DFT results

At the SevenNet-0 (machine-learned potential) level, CdSnSb2 [P3m1] (+3% uniaxial strain along [0001]) shows a volume of 37.1 Å³/atom.
At the GGA-PBEsol level, GaIn3PAs3 [Pmm2] ((001) plane strained biaxially by -3%, remaining dimensions unchanged) shows a mean distance to the nearest neighbour of 2.455 Å, a shortest distance from In to its first shell of neighbours of 2.494 Å and a longest distance from In to its first shell of neighbours of 2.586 Å.
According to HSE06, Mo2S2SeTe [P3m1] has a computed smallest direct gap of 0.889 eV.
According to GGA-PBE, Cu2NF [P-4m2] has a density of 5.485 g/cm³, a mean distance to the nearest neighbour of 1.964 Å, a lattice constant a of 2.938 Å, a lattice constant c of 5.616 Å and a mean distance from the F site to its 4 nearest neighbours of 2.185 Å.
At the PET-OMat-S (machine-learned potential) level, NbTiSr2O6 [P4/mmm] (+3% biaxial strain parallel to (001)) shows a volume of 13.6 Å³/atom.
According to PBE+U, Co3KF10 [Pma2] has a volume of 12.6 Å³/atom.
At the r²SCAN+D3(BJ) level, Mg2TiSiO6 [R3] shows an energy of formation of -3.12 eV/atom.
At the GGA-PBE level, Al3CuCo2W2 [Pmmm] (P = 8 GPa) shows a lattice constant a of 3.597 Å, a lattice constant b of 3.948 Å, a lattice constant c of 7.287 Å, a density of 10.11 g/cm³, a mean distance to the nearest neighbour of 2.542 Å and a shortest distance from W to its first shell of neighbours of 2.537 Å.
According to r²SCAN, Co8TiNb2Ta [P3m1] (remark: doubtful) has a density of states within about 0.4 eV of the Fermi level of 1.274 states/eV per atom, a spin polarisation near the Fermi level of -17.98 % and a largest spin moment on one atom of 1.657 μB.
According to bond-order (force field), wurtzite cadmium(II) selenide [P63mc] (strained +0.75% in shear between [11-20] and [1-100]) has a lowest optical phonon at the zone centre (negative if imaginary) of 53.53 cm⁻¹.
According to MACE-MPA-0+D3(BJ) (machine-learned potential), zinc orthosilicate-II (strained +2.25% in shear between [110] and [001]) has an energy relative to the unstrained cell of 1.183 meV/atom and a shear stress of 1.452 GPa.
At the PET-OMat-S (machine-learned potential) level, divanadium nitride (V2N) [P-3m1] shows a volume of 10.6 Å³/atom.
At the vdW-DF-cx level, Sn4GeC3 [P-43m] (remark: doubtful: it includes the strain energy of another functional's geometry) shows an energy of formation of 0.76 eV/atom.
According to LDA, HfIn2CdO6 [P-6m2] (remark: doubtful: it includes the strain energy of another functional's geometry) has an energy of formation of -2.05 eV/atom.
At the revPBE level, Al2PSb [R3m] (-3% [0001] uniaxial strain) shows an energy relative to the unstrained cell of 8.266 meV/atom and a uniaxial stress, positive in tension of -3.399 GPa.
According to LDA, SnSSe [P63mc] (+0.8% biaxial strain in the (0001) plane) has a volume of 23.1 Å³/atom.
At the PBE+D3(BJ) level, CdSn5O6 [Pmm2] (-1.5% biaxial strain in the (001) plane) shows a volume of 16.7 Å³/atom.
According to r²SCAN, NaLiSO [P3m1] has a computed band gap of 0.56 eV.
According to LDA, Cs3BrI2 [P4/mmm] has a hole mass (harmonic mean over directions) of 1.028 m_e, a shear modulus (Hill average) of 11.04 GPa, a Young's modulus (Hill average) of 27.67 GPa, an elastic constant C11 of 34.50 GPa and an elastic constant C12 of 10.43 GPa.
According to PET-OMat-S (machine-learned potential), Zr2MoHfSi4 [Pm] has a lowest optical phonon at the zone centre (negative if imaginary) of 126.5 cm⁻¹.
According to PBE+D4, AlB3N4 [Imm2] (P = 3 GPa) has a mean electron mass of 0.64 m_e.
According to GGA-PBEsol, Ta2LiKO6 [C2] (+1% biaxial strain parallel to (010)) has a mean electron mass of 2.05 m_e.
According to HSE06, Mo2W2S3Se5 [P3m1] has a computed smallest direct gap of 1.550 eV.
According to MACE-MPA-0 (machine-learned potential), Cd2SSe [P3m1] ((0001) plane strained biaxially by -3.6%, remaining dimensions unchanged) has an energy relative to the unstrained cell of 24.70 meV/atom and a mean in-plane stress, positive in tension of -4.204 GPa.